Computed values

Calculations on AuAlI4 (space group I-4) with r2SCAN+D3(BJ) yield an enthalpy of formation of -0.74 eV atom⁻¹.